Simulation summary

Hf$_2$Zr$_2$TiN$_5$ [I4mm], (110) surface, 6.7 Å thin film by vdW-DF-cx => density of states within about 0.2 eV of the Fermi energy 0.352 states/eV per atom
InSn5GaBi [P4/mmm] by GAM => density of states within about 0.4 eV of the Fermi energy 0.547 states/eV per atom
Nb$_2$TiSnS$_4$Se$_4$ [C2/m] by rVV10 => average volume per atom 22.2 Å^3/atom
Na$_3$VBr$_6$ [C2] by PET-OMat-S (machine-learned potential) => K$_0$ 9 GPa